Simulation summary

Within HSE12, VAgGa [P4/nmm] is found to have a computed energy gap of 0.00 eV.
the barium copper palladium oxide Ba4CuPdO6 [C2/m] was studied in HSE06, where its computed energy gap equals 0.00 eV.
the calcium cadmium zinc selenide CaCd2ZnSe4 [R3m] (under 1 GPa pressure) was studied in rev-vdW-DF2, where its computed energy gap equals 0.71 eV.
Ti4AlC2Se [P-6m2] (at the lattice parameters of Ti4GaC2Se) was studied in AM05, where its computed energy gap equals 0.00 eV.
Cu2ZnSiSe2Te2 [Fmm2] (uniaxially strained by +2% along [001]) was studied in mTASK, where its computed energy gap equals 0.94 eV.
Within HSE06, L21 TiCu2Al (+2% biaxial strain in (110), no Poisson relaxation) is found to have a computed energy gap of 0.00 eV.
Within PBEsol, the Ag-Li-In-Ga compound Ag4Li2InGa [P4/mmm] is found to have a computed energy gap of 0.00 eV.
Within HSE06, the Nb-W-Mo compound Nb2W3Mo4 [P-3m1] (under biaxial strain of +0.5% in the (0001) plane) is found to have a computed energy gap of 0.00 eV.
Within QSGW, Mg2GeZnO4 [Pmm2] (at the lattice parameters of Mg2SnZnO4) is found to have a computed energy gap of 3.36 eV.
Cd2SeTe [R3m] was studied in GW (G₀W₀@HSE06), where its computed energy gap equals 1.33 eV.
HfNiGa [I4mm] was studied in HSE06, where its computed energy gap equals 0.00 eV.
Within r2SCAN, LiZn2GaO4 [I-42m] is found to have a computed energy gap of 2.35 eV.
Pd2AuAl3 [P4/mmm] (on the lattice of Pd2NiAl3) was studied in optB88-vdW, where its computed energy gap equals 0.00 eV.
Within HSE06, In2Ga4NP4As [P1] (under biaxial strain of +1% in the (100) plane) is found to have a computed energy gap of 0.95 eV.
the potassium lithium vanadium oxide KLi2VO4 [I-42m] (under 2.5 GPa pressure) was studied in DD-r2SCANH, where its computed energy gap equals 7.30 eV.
Within HSE06, the potassium palladium oxide K2PdO3 [C2/m] is found to have a computed energy gap of 2.18 eV.
the V-Pd-Zn-Cd compound V3Pd6Zn2Cd [Cmmm] was studied in HSE06, where its computed energy gap equals 0.00 eV.
Within HSE06, the W-Ta compound W3Ta [Pm-3n] is found to have a computed energy gap of 0.00 eV.
Within HSE06, Y2CN2O2 [P63/mmc] (+1.5% uniaxial strain along [0001]) is found to have a computed energy gap of 5.16 eV.
MnP-type NiSi [Pnma] (uniaxially strained by +2.25% along [010]) was studied in HSE06, where its computed energy gap equals 0.00 eV. As measured, unstrained NiSi (Pnma) has a band gap of 0 eV (metallic, no gap).
the gold arsenide AuAs [Imma] was studied in PBEsol+D3(BJ), where its computed energy gap equals 0.00 eV.
Within HSE06, the Ti-Mo-Ru-Co compound TiMoRu3Co3 [P-4m2] is found to have a computed energy gap of 0.00 eV.
Ca2ZnCd3Ga2Al2 [C2] (sheared by +1.5% between the [001] and [010] axes) was studied in HSE06, where its computed energy gap equals 0.00 eV.
Within HSE06, Sc2Ge2Te7 [C2/m] is found to have a computed energy gap of 0.00 eV.